Computed values

Calculations on Ni7Sb (Fm-3m, no. 225) with GAM yield an electronic density of states near the Fermi level (within about 0.2 eV) of 1.385 states/eV per atom, an electron spin polarization in an energy window around EF of -65.21 % and a highest spin moment of any atom of 0.727 μB.

With HSE06+D3(BJ), we obtain for MoWNbS6 (P3m1, no. 156) ([11-20] axis strained by +3%, remaining dimensions unchanged) an electronic density of states near the Fermi level (within about 0.2 eV) of 0.229 states/eV per atom, a total energy per atom referenced to zero strain of 10.94 meV per atom and a uniaxial stress (tension positive) of 6.814 GPa.

Calculations on V5Ga4 (I4/mmm) with PET-OMat-S (machine-learned potential) yield a G_Hill of 48.87 GPa, an E_VRH of 129.9 GPa, an elastic tensor component C11 of 187.3 GPa, an elastic tensor component C12 of 76.26 GPa, an elastic tensor component C13 of 109.1 GPa and an elastic tensor component C33 of 181.5 GPa.

Calculations on Cu4AgTa (F-43m, no. 216) with HSE06 yield a ΔHf of 0.2 eV per atom.